DFT results

triclinic Mn₃FeCr₂(PO₄)₆ (P1, No. 1) by r²SCAN+U → gap slope with pressure 0.3 meV/GPa, calculated gap slope with log volume -0.05 eV, calculated least direct gap slope with log volume 0.24 eV, log moment slope with log volume 0.21, hydrostatic bulk modulus 146 GPa
orthorhombic MgFeF₄ (Cmmm, No. 65) by r²SCAN+U → gap slope with pressure 16.9 meV/GPa, calculated gap slope with log volume -1.83 eV, calculated least direct gap slope with log volume 0.73 eV, log moment slope with log volume 0.00, hydrostatic bulk modulus 108 GPa
tetragonal NaMgSb (P4/nmm, No. 129) by r²SCAN+rVV10 → gap slope with pressure -26.5 meV/GPa, calculated gap slope with log volume 0.80 eV, calculated least direct gap slope with log volume 0.23 eV, hydrostatic bulk modulus 30.4 GPa
tetragonal Sr₃In₂F₁₂ (P4/mbm, No. 127) by r2SCAN → gap slope with pressure 58.6 meV/GPa, calculated gap slope with log volume -4.30 eV, calculated least direct gap slope with log volume -4.52 eV, hydrostatic bulk modulus 73.4 GPa
monoclinic MnSb2S4 (C2/m) by r²SCAN+rVV10 → gap slope with pressure -92.7 meV/GPa, calculated gap slope with log volume 2.25 eV, calculated least direct gap slope with log volume 0.67 eV, log moment slope with log volume 0.05, hydrostatic bulk modulus 24.3 GPa
TiGeSe3 (P-1) by r²SCAN+rVV10 → gap slope with pressure -25.5 meV/GPa, calculated gap slope with log volume 0.76 eV, calculated least direct gap slope with log volume 0.36 eV, log moment slope with log volume 0.66, hydrostatic bulk modulus 29.8 GPa
SnSe2 (Fd-3m) by r²SCAN+rVV10 → gap slope with pressure -70.4 meV/GPa, calculated gap slope with log volume 2.83 eV, calculated least direct gap slope with log volume 1.69 eV, hydrostatic bulk modulus 40.2 GPa
monoclinic TcSbO₂F₈ (P2₁/c, No. 14) by r²SCAN+rVV10 → gap slope with pressure 25.4 meV/GPa, calculated gap slope with log volume -0.49 eV, calculated least direct gap slope with log volume -0.48 eV, hydrostatic bulk modulus 19.4 GPa
orthorhombic CuGaP₂Cl₄ (Ccce, No. 68) by r²SCAN+rVV10 → gap slope with pressure -52.6 meV/GPa, calculated gap slope with log volume 0.77 eV, calculated least direct gap slope with log volume 0.72 eV, hydrostatic bulk modulus 14.6 GPa
monoclinic K₂TiHF₇ (P2₁/m, No. 11) by r2SCAN → gap slope with pressure 16.9 meV/GPa, calculated gap slope with log volume -0.34 eV, calculated least direct gap slope with log volume -0.28 eV, hydrostatic bulk modulus 19.8 GPa
K6CaI8 (Fm-3m) by r²SCAN+rVV10 → gap slope with pressure 193 meV/GPa, calculated gap slope with log volume -2.32 eV, calculated least direct gap slope with log volume -2.32 eV, hydrostatic bulk modulus 12.1 GPa
La4N2Se2S (C2/m) by r2SCAN → gap slope with pressure -59.8 meV/GPa, calculated gap slope with log volume 3.39 eV, calculated least direct gap slope with log volume 3.39 eV, hydrostatic bulk modulus 56.6 GPa
AgCd2GaS4 (Pmn21) by r2SCAN → gap slope with pressure 40.8 meV/GPa, calculated gap slope with log volume -2.56 eV, calculated least direct gap slope with log volume -2.56 eV, hydrostatic bulk modulus 62.8 GPa
tetragonal Li₂InAlTe₄ (I4̄, No. 82) by r²SCAN+rVV10 → gap slope with pressure -22.5 meV/GPa, calculated gap slope with log volume 0.66 eV, calculated least direct gap slope with log volume -2.17 eV, hydrostatic bulk modulus 29.6 GPa
trigonal Ba₃SrSb₂O₉ (P3̄m1, No. 164) by r2SCAN → gap slope with pressure 66.4 meV/GPa, calculated gap slope with log volume -7.57 eV, calculated least direct gap slope with log volume -7.23 eV, hydrostatic bulk modulus 114 GPa
tetragonal MnGaNbO₆ (P4₂nm, No. 102) by r²SCAN+U → gap slope with pressure 22.0 meV/GPa, calculated gap slope with log volume -5.00 eV, calculated least direct gap slope with log volume -5.00 eV, log moment slope with log volume 0.53, hydrostatic bulk modulus 227 GPa